Crystal  Symmetry  Functional  Formation energy referenced to the P4/nmm phases of Fe2As and Fe2Sb [meV/atom]  ν_H
tetragonal Fe8SbAs3  #107  PBEsol  48.48  0.396